Computed values

Calculations on a Si interstitial in 3C-SiC in F4̄3m (spin magnetic moments of 1 and 0 μB in charge states +1 and 0, respectively) with HISS (remark: one charge is never the lowest (negative U)) yield a mass-weighted displacement ΔQ between the charge states (+1/0) of 0.73 amu^½ Å and a largest displacement of an atom between the charge states (+1/0) of 0.06 Å.

Calculations on Cd impurity in WSi₂ in I4/mmm (rich limits from the elemental reference phases or the onset of spontaneous vacancy formation, neglecting secondary compound phases) with RPBE on r²SCAN geometries (remark: not checked against measurements; may not be converged with the cell's size; a lower, disordered structure isn't counted; this route is in doubt) yield an equilibrium activation energy of diffusion as an interstitial, from its most stable site (W-rich) of 6.92 eV and an equilibrium activation energy of diffusion as an interstitial, from its most stable site (Si-rich) of 6.47 eV.

With r²SCAN+rVV10, we obtain for one H2 molecule in amorphous Y₂O₃ network (at one cell's bottleneck, in a ring of 3 Y and 3 O atoms, centred 1.81 Å from the nearest atom of the undisturbed glass, closest contact H to Y 2.10 Å) (remark: a learned potential made the glass; for the intact gas, which may also react with the glass) a length of the hop over the barrier of 4.0 Å, a largest net move of an atom of the glass in the hop over the barrier of 0.2 Å, a barrier of that single hop from its shallower side (at coarser settings) of 1.13 eV and a barrier of that single hop from its deeper side (at coarser settings) of 1.24 eV.

Calculations on a Zn atom (bonded to 3 O and 1 H; to 3 O without the defect; 1.68 Å from the defect) at two interstitial H from a split H2 (charge 0; as one H on metal and a hydroxyl; the metals nearest to either H are Zn at 1.7 Å, Zn at 1.7 Å, Zn at 2.3 Å, Ga at 2.4 Å and Ga at 2.6 Å) in reduced-density amorphous InGaZnO₄ (ρ = 5.53 g cm⁻³) with r2SCAN (remark: not checked against measurements; a learned potential made the glass; with the core hole its sign may differ) yield an initial-state Zn 1s binding-energy shift (relative to its element's mean in the defect-free film) of 0.04 eV and an initial-state Zn 1s binding-energy shift (relative to the same atom without the defect) of -0.87 eV.

With r²SCAN+rVV10//rev-vdW-DF2, we obtain for dissociation of adsorbed AlHI₂ into AlI₂* and H* on Al-terminated Ni₂Al₃(101̄1) (remark: this method puts whole depositions too far uphill) a reaction energy (each species adsorbed separately) of 0.25 eV.

With ωB97M-V/SMD//B3LYP-D4 with no outer waters, we obtain for the monocation [Cr(NO₃)₂(H₂O)₄]⁺ in water solution (octahedral, quartet, ligand bound by 2 O; ligand, in any protonation state: nitrate) a HOMO energy of -11.112 eV, a LUMO energy (may be a diffuse state) of -0.363 eV, a continuum solvation energy of -441.2 kJ/mol and a dipole moment (about the center of mass) of 22.97 D.

Calculations on an O atom (of a hydroxyl; neighbours Zn at 2.01 Å (which has 4 O), Zn at 2.04 Å (4 O), Zn at 2.05 Å (4 O); H at 0.969 Å; 0.97 Å from the defect) at interstitial H (charge +1; as a hydroxyl; nearest metals Zn at 2.4 Å, Zn at 2.5 Å, Zn at 2.6 Å, Zn at 3.2 Å and Zn at 3.2 Å) in gallium zinc oxide (amorphous, 1 Ga per 2 Zn) (1 eV broadening applied, energy calibrant: measured ZnO peak) with LAK with a full core hole on r²SCAN geometries (remark: not checked against measurements; a learned potential made the glass) yield a peak cross-section of the O K-edge absorption (1st of 2 peaks) of 1.36 Mb and a peak cross-section of the O K-edge absorption (2nd of 2 peaks) of 0.54 Mb.

Calculations on the S-Al pair (S_O–Al_Hf) in monoclinic HfO₂ in P2₁/c (charge -1, on the O site with 4 Hf at 2.14 to 2.25 Å, atom: Al with 4 O at 1.80 to 1.99 Å and 1 S at 2.24 Å, part of the defect) with r²SCAN ΔSCF (remark: such values missed their lab check, which had only other elements) yield a core-level Al 2p binding-energy shift (relative to Al on Hf's site at charge -1) of -0.76 eV, an initial-state part of the Al 2p shift (relative to Al on Hf's site at charge -1) of -0.64 eV and a final-state (screening) part of the Al 2p shift (relative to Al on Hf's site at charge -1) of -0.12 eV.